LiSnS2 in R-3m, (10-10) surface, 8.7 Å film / PET-MAD-S 1.6 (machine-learned potential) / surface energy per unit area: 0.28 J m-2
CaV2Ga4 in I4/mmm / r2SCAN meta-GGA / ΔHf: -0.35 eV/atom